First-principles data

cubic CaCu₃Ga₂Sb₂O₁₂ [Pn3̄] / r²SCAN and HSE06 / ε(0) 14.6